Calculated properties

Task: estimate the r²SCAN+U shifted to the HSE06 gap result for monoclinic Li2FeGaO4 (P2/m).
Answer: static index of refraction (electronic only) 1.96, electronic part of the relative permittivity (ε_el) 3.83, refractive index at a wavelength of 589 nm 2.01, Δn(λ → ∞) 0.121, optical birefringence at 589 nm 0.142 and Abbe number (ν_d) 24

Task: estimate the r²SCAN shifted to the HSE06 gap result for Rb2GeSi3O9 (P63/m).
Answer: static index of refraction (electronic only) 1.63, electronic part of the relative permittivity (ε_el) 2.65, refractive index at a wavelength of 589 nm 1.64, Δn(λ → ∞) 0.014, optical birefringence at 589 nm 0.014 and Abbe number (ν_d) 79

Task: estimate the r²SCAN+U+rVV10 shifted to the HSE06 gap result for trigonal FeRhI6 (P-31m).
Answer: static index of refraction (electronic only) 2.73, electronic part of the relative permittivity (ε_el) 7.48, refractive index at a wavelength of 589 nm 2.67, Δn(λ → ∞) 0.192, optical birefringence at 589 nm 0.178 and direct absorption edge (α = 1 μm⁻¹) 1.75 eV

Q: What does r²SCAN shifted to the HSE06 gap give for triclinic ZnTaO3F (P-1)?
A: The static index of refraction (electronic only) is 1.87, the electronic part of the relative permittivity (ε_el) is 3.50, the refractive index at a wavelength of 589 nm is 1.90, the Δn(λ → ∞) is 0.152, the optical birefringence at 589 nm is 0.161 and the Abbe number (ν_d) is 42.